First-principles data

Q: What does DFT (PBEsol) give for the band of the O-H stretch of hydrogen-bonded OH bonded to Hf and Si (one mode per cell) at the reacting site before the step O-HfCl3* + Me2NNH2 → O-HfCl2(NHNMe2)* + HCl (earlier: HfCl4 binds at O-H and loses Cl as HCl) on alpha-cristobalite SiO$_2$ (101) surface carrying 4.9 × 10¹⁴ single silanols/cm² (cell area 1.6 nm²) (remark: such values missed their lab check in r2SCAN+rVV10)?
A: The harmonic wavenumber is 3267 cm^-1.

Task: estimate the r2SCAN+rVV10 result for the band of the wag of SiH2 bonded to Cl and Ge (one mode per cell) at the reacting site after the step SiH3Cl(g) → SiH2Cl* + H* (at the two atoms of one dimer (bare Si and bare Ge)) on adsorbate-free Si(001)-(2x1) (cell area 2.4 nm²) (remark: the product may have lower forms).
Answer: harmonic wavenumber 784 cm^-1 and harmonic wavenumber with deuterium substituted for hydrogen 586 cm^-1

Task: estimate the rev-vdW-DF2 result for the band of the umbrella of CH3 bonded to C (mixed with the wag of CH2 bonded to C and N; one mode per cell) at the reacting site after the step N-Hf(NH2)(NEtMe)2* + NH3 → N-Hf(NH2)2(NEtMe)* + HNEtMe (earlier: Hf(NEtMe)4 binds at N-H and loses NEtMe as HNEtMe, then NH3 replaces the grafted group's NEtMe with NH2, releasing HNEtMe) on NH$_2$/NH-terminated β-Si$_3$N$_4$(0001) (6.0 NH$_2$ nm⁻², 6.0 NH nm⁻²) (cell area 1.5 nm²) (remark: such values missed their lab check in r2SCAN+rVV10; the product may have lower forms).
Answer: harmonic wavenumber 1332 cm^-1

Q: What does r2SCAN+rVV10 give for the band of the bend of OH bonded to two Hf (mixed with the Hf-O stretch of OH bonded to two Hf; symmetric Hf-O stretch of OH bonded to two Hf; the 6th highest in wavenumber of 7 such; one mode per cell) at the reacting site after the step O-HfCl3* + H2O → O-HfCl2(OH)* + HCl (earlier: HfCl4 binds at O-H and loses Cl as HCl) on a-HfO$_2$ (6.7 OH/nm²) (cell area 1.2 nm²) (remark: such values missed their lab check in r2SCAN+rVV10; one small patch, and a learned potential made the glass; the product may have lower forms)?
A: The harmonic wavenumber is 579 cm^-1.